{"compound": "C10H16CuIN4S2", "space_group": "C2/c", "method": "HSE", "computed band gap [eV]": 4.09}
{"compound": "Ga₃ZnAg₄Sr₂", "space_group": "P4̄m2", "method": "r²SCAN", "computed band gap [eV]": 0.00}
{"compound": "C3H6BiN9O", "space_group": "P21/c", "method": "HSE", "computed band gap [eV]": 3.63}
{"compound": "Ca2Ni3IrSb4", "space_group": "P-4m2", "method": "r²SCAN", "computed band gap [eV]": 0.00}
{"compound": "GaRuSc₄", "space_group": "P4/mmm", "method": "r²SCAN", "computed band gap [eV]": 0.00}
{"compound": "Ru₃BaO₉", "space_group": "P2₁/m", "method": "HSE", "computed band gap [eV]": 0.25}
{"compound": "Bi₂InAu₃", "space_group": "Cmcm", "method": "HSE", "computed band gap [eV]": 0.00}
{"compound": "NaAg5Cl6", "space_group": "C2/m", "method": "r²SCAN", "computed band gap [eV]": 1.83}
{"compound": "AuP₂O₆", "space_group": "C2/c", "method": "HSE", "computed band gap [eV]": 2.63}
{"compound": "TaOI2", "space_group": "C2/m", "method": "HSE", "computed band gap [eV]": 1.68}
{"compound": "CuNiH", "space_group": "P4/mmm", "method": "HSE", "computed band gap [eV]": 0.00}
{"compound": "URb₂O₂Cl₄", "space_group": "C2/m", "method": "r2SCAN+rVV10", "computed band gap [eV]": 2.48}